| Crystal | Space group | Case | Theory | Average lattice thermal conductivity at 600 K from the Boltzmann transport equation with r2SCAN [W/m·K] | Worst-direction phonon thermal conductivity k_ph at 600 K (Boltzmann transport, r2SCAN) [W/m·K] | κ_L,max/κ_L,min at 600 K (r2SCAN, BTE) | Mean relative spectral width of the phonon modes at 600 K from Boltzmann transport theory at the r²SCAN level [%] | Proportion of κ_L due to wave-like phonon tunnelling at 600 K (Boltzmann equation, r2SCAN) [%] |
|---|---|---|---|---|---|---|---|---|
| SnSr2 | Pnma | temperature: 600 | Boltzmann equation in r2SCAN | 0.59 | 0.58 | 1.04 | 4.60 | 27.00 |
| orthorhombic Sr2Ge | - | - | Boltzmann equation in r2SCAN | 0.71 | 0.69 | 1.09 | 5.70 | 34.00 |